Calculated properties

## AlSb (space group F-43m), Na on Al's site
r²SCAN+rVV10 results
remark: this charge state isn't settled
distance between Na and its nearest neighbor Sb in the 0 charge state: 2.93 angstrom
displacement of Na from the lattice site in charge state 0: 1.11 angstrom

## Nb (space group Im-3m), free-standing (110) slab, 1.17 nm thick,, 5 atomic layers, 300 K, current along [1-1-1]
r2SCAN meta-GGA results
remark: not checked against measurements
width-normalized ballistic conductance: 20.6 G₀/nm
ballistic electrical conductance divided by cross-section area: 1.36 ×10¹⁵ S/m²
ratio of ballistic conductance per cross-sectional area to that of the bulk: 0.736
conductivity ratio σ/σ_bulk assuming equal, constant relaxation times: 0.607

## gaseous SiCl2I2, 10 Pa in 100 Pa of N2
unimolecular rate theory on CCSD(T)//PBE0-D3(BJ) results
remark: the same calculation in ωB97M-V missed its lab check on main-group rates
upper-limit log10 k_tot (k_tot in s⁻¹), single-step unimolecular dissociation, all channels, 100 °C: -24.0
upper-limit log10 k_tot (k_tot in s⁻¹), single-step unimolecular dissociation, all channels, 200 °C: -15.9
upper-limit log10 k_tot (k_tot in s⁻¹), single-step unimolecular dissociation, all channels, 300 °C: -10.8
upper-limit log10 k_tot (k_tot in s⁻¹), single-step unimolecular dissociation, all channels, 400 °C: -7.3
lower-limit temperature for total one-step unimolecular decomposition at 0.01 s⁻¹: 660 °C

## SiO2 on the polar faces of 4H-SiC (model 2), C atom (bonded to 1 C at 1.69 Å and 4 Si at 1.78 to 1.88 Å; 1.7 Å from the defect's centre; 1.7 Å into the 4H-SiC from the interface at the Si face (0001) of 4H-SiC) at a C dangling bond (backed by three Si, a C adatom over a second-layer C) (charge +1; at the interface at the Si face (0001) of 4H-SiC) in a stack
PBEsol ΔSCF on HSE06 geometries results
remark: atoms' shifts narrowly missed their lab check; one small model of the interface
C 1s BE shift (reference: mean peak position inside defect-free 4H-SiC): 0.87 eV
initial-state component of the C 1s binding-energy shift, referenced to the average peak position inside pristine 4H-SiC: 0.77 eV
final-state term of ΔBE(C 1s) vs. avg. BE inside defect-free 4H-SiC: 0.10 eV

## gas-phase reaction CuCp(NMe3) → CuCp + NMe3
CCSD(T)//PBE0-D3(BJ) results
bond dissociation energy at 298 K (as an enthalpy): 176.9 kJ mol⁻¹

## HCOOH adsorbed on bare NiSi(010), in the setting Pnma, whose b is the shortest axis, coverage 0.89 per nm², intact
rev-vdW-DF2 results
remark: not checked against measurements; the thin slab distorts; the surface is metastable, as it has a lower form
electronic adsorption energy ΔE_ads, exothermic negative: -1.60 eV

## GeSi3 (space group P-4m2), interstitial Pd, an ordered alloy
HSE06 hybrid DFT results
remark: a lower state may be missing; a further charge may be stable; this method missed its lab check
sole stable charge state: 0.00 e

## reaction AlCpCl2* → AlCpCl* + Cl* on Al/Ir-terminated IrAl(110)
RPBE//rev-vdW-DF2 results
remark: this method puts whole depositions too far uphill
reaction energy at infinite separation of the adsorbed species: -0.01 eV

## gas-phase dissociative ionization e⁻ + MgCl(OEt) → Mg(OEt) + Cl⁺ + 2 e⁻
PBE0-D3(BJ)//ωB97X-D3(BJ) results
remark: not checked against measurements
0 K thermochemical threshold energy: 17.63 eV

## gas-phase reaction Al(CH3CH(CH3)O)(CH3)2 + Si(OH)3(Si(OH)3) → Al(Si(OH)3)(CH3)2 + Si(OH)3(OCH(CH3)2), second reactant: a molecular model of an oxygen vacancy, which is an Si-Si bond; surface modeled: silica
PBE0-D3(BJ)//ωB97X-D3(BJ) results
remark: not checked against measurements; the pair has a much lower bound form, so the molecule may stay on the site instead
heat of reaction ΔH at 298 K: 21.6 kJ mol⁻¹

## Ru(tmm) adsorbed on Ru(0001), tmm: trimethylenemethane
optB88-vdW//rev-vdW-DF2 results
remark: the same calculation in rev-vdW-DF2 missed its lab check
E_f [reference phases: Ru(s), CH₄(g), H₂(g)]: 3.86 eV

## monoclinic HfO₂ (space group P2₁/c), N-N pair (Nᵢ–Nᵢ), charge +1, spin 1/2, about C1 symmetry, nucleus: Hf with 7 O at 2.04 to 2.52 Å and 2 N at 2.12 to 2.64 Å, 2.12 Å from the atom with the most spin
HSE06 hybrid DFT results
remark: this charge is never the stable one; the isotropic part lacks core polarization
isotropic component of the ¹⁷⁷Hf hyperfine tensor: 40.7 MHz
¹⁷⁷Hf anisotropic hyperfine parameter b (A∥ = a + 2b): 3.55 MHz